First-principles data

Calculations on Ba2LiAuAs2 [P-6m2, no. 187] with DFT-r2SCAN yield a formation energy of -1.14 eV per atom.